Within PBEsol+SOC, Hg1 La1 Pd3 Rh1 in No. 160 (remark: doubtful: it includes the strain energy of another functional's geometry) is found to have an energy of mixing from LaPd4Hg and LaRh4Hg in the F-43m structure of 26.88 meV/atom.